crystal; space group; case; theory; remark; surface energy [J/m2]
La2Sr(10-10) surface; P-3m1, No. 164; d_slab = 9.8 Å; HSE06; doubtful: it includes the strain energy of another functional's geometry; 0.6